Simulation summary

crystal & symmetry & system & method & result \\
\hline
V2CuC & R3m, rhombohedral & - & r2SCAN & crystal density 6.489 g/cm^3; nearest-neighbor distance averaged over all atoms 2.156 angstrom; unit cell dimension a 2.854 angstrom; lattice parameter c 19.31 angstrom; average distance from the Cu site to its 12 nearest neighbors 2.763 angstrom \\
Li3TaSSe3 & R3m, rhombohedral & - & r2SCAN & crystal density 3.256 g/cm^3; nearest-neighbor distance averaged over all atoms 2.401 angstrom; unit cell dimension a 8.671 angstrom; lattice parameter c 11.06 angstrom; average distance from the Li site to its 4 nearest neighbors 2.603 angstrom \\
YGaP2 & P-4m2, tetragonal & - & r2SCAN & crystal density 3.584 g/cm^3; nearest-neighbor distance averaged over all atoms 2.492 angstrom; unit cell dimension a 4.079 angstrom; lattice parameter c 6.144 angstrom; average distance from the P site to its 4 nearest neighbors 2.559 angstrom \\
Cu2Ge4Sb5As & Cm, monoclinic & - & r2SCAN & crystal density 5.713 g/cm^3; nearest-neighbor distance averaged over all atoms 2.492 angstrom; unit cell dimension a 7.327 angstrom; b-axis lattice constant 12.63 angstrom; lattice parameter c 7.325 angstrom; conventional unit-cell parameter β 109.2 ° \\
Sr3CaMg2Se6 & C2, monoclinic & - & r2SCAN & crystal density 4.278 g/cm^3; nearest-neighbor distance averaged over all atoms 2.873 angstrom; unit cell dimension a 7.375 angstrom; b-axis lattice constant 12.62 angstrom; lattice parameter c 7.368 angstrom; conventional unit-cell parameter β 110.8 ° \\
Ta4CrRu3N4 & I4mm, tetragonal & - & r2SCAN & crystal density 13.40 g/cm^3; nearest-neighbor distance averaged over all atoms 2.117 angstrom; unit cell dimension a 4.260 angstrom; lattice parameter c 15.49 angstrom; average nearest-neighbor distance for chromium atoms 2.082 angstrom; average nearest-neighbor distance for ruthenium atoms 2.101 angstrom \\
CdHg2S3 & P3m1, trigonal & - & r2SCAN & crystal density 6.537 g/cm^3; nearest-neighbor distance averaged over all atoms 2.557 angstrom; unit cell dimension a 4.183 angstrom; lattice parameter c 10.22 angstrom; average distance from the S site to its 4 nearest neighbors 2.560 angstrom \\
LuAl & Pm-3m, cubic & +0.8% strain applied along the [001] axis & r2SCAN & crystal density 7.860 g/cm^3; nearest-neighbor distance averaged over all atoms 3.026 angstrom; min. Al–1NN distance 3.026 angstrom; d_max from Al to its first coordination shell 3.026 angstrom; mean transverse strain ε_trans -0.321 % \\
Rb2Li2ThO4 & C2/m, monoclinic & - & r2SCAN & crystal density 5.167 g/cm^3; nearest-neighbor distance averaged over all atoms 2.205 angstrom; unit cell dimension a 12.98 angstrom; b-axis lattice constant 3.669 angstrom; lattice parameter c 8.702 angstrom; conventional unit-cell parameter β 131.8 ° \\
CaLaRhPt & Amm2, orthorhombic & - & PBEsol & crystal density 8.804 g/cm^3; nearest-neighbor distance averaged over all atoms 2.845 angstrom; unit cell dimension a 4.183 angstrom; b-axis lattice constant 3.941 angstrom; lattice parameter c 10.91 angstrom; average distance from the Pt site to its 2 nearest neighbors 2.743 angstrom \\
HfPtSi & P-62m, hexagonal & - & r2SCAN & crystal density 13.85 g/cm^3; nearest-neighbor distance averaged over all atoms 2.556 angstrom; unit cell dimension a 6.549 angstrom; lattice parameter c 3.890 angstrom; closest interatomic contact involving platinum 2.456 angstrom \\
Th2N2ClF & R3m, rhombohedral & - & r2SCAN & crystal density 7.987 g/cm^3; nearest-neighbor distance averaged over all atoms 2.486 angstrom; mean interatomic distance between fluorine and its 10 nearest neighbouring atoms 2.978 angstrom; mean interatomic distance between chlorine and its 10 nearest neighbouring atoms 3.231 angstrom \\
ordered AuBr1.5Cl0.5 & Pm, monoclinic & P = 4 GPa & r2SCAN+D3(BJ) & crystal density 8.047 g/cm^3; nearest-neighbor distance averaged over all atoms 2.516 angstrom; min. Br–1NN distance 2.541 angstrom; d_max from Br to its first coordination shell 2.555 angstrom; relative volume change -17.86 % \\
Hf3N & P6322, hexagonal & - & r2SCAN & crystal density 13.13 g/cm^3; nearest-neighbor distance averaged over all atoms 2.234 angstrom; unit cell dimension a 5.563 angstrom; lattice parameter c 5.185 angstrom; average distance from the Hf site to its 2 nearest neighbors 2.234 angstrom \\
BeZn4Se5 & R3m & - & r2SCAN & crystal density 5.105 g/cm^3; nearest-neighbor distance averaged over all atoms 2.384 angstrom; unit cell dimension a 3.938 angstrom; lattice parameter c 48.34 angstrom; average distance from the Se site to its 4 nearest neighbors 2.414 angstrom \\
MoSnS4 & I-4, tetragonal & - & r2SCAN & crystal density 3.289 g/cm^3; nearest-neighbor distance averaged over all atoms 2.279 angstrom; unit cell dimension a 5.640 angstrom; lattice parameter c 10.89 angstrom; average distance from the Mo site to its 4 nearest neighbors 2.209 angstrom \\